## monoclinic C6H4BClF3AsO2 (space group C2/c)
r2SCAN+D3(BJ) results
mean distance from the As site to its 2 nearest neighbours: 1.847 Å

## Ag2AsPO6 (space group C2/m)
HSE06 results
mean distance from the As site to its 2 nearest neighbours: 1.762 Å